* FeCo4 intermetallic (I4/m, #87), reaction: uptake_S: the RPA on a reaction (on r2SCAN's orbitals) energy released on reaction with solid S (RPA) 0.97 eV per S atom
* TiCrC2 (R-3m), (10-14) surface: DFT-r2SCAN workfunction 4.3 eV
* LiHoGe (P-62m): DFT-r2SCAN ΔE_f -0.8 eV/atom
* half-Heusler YPdBi: DFT-r2SCAN shear modulus 42 GPa, Young's modulus 109 GPa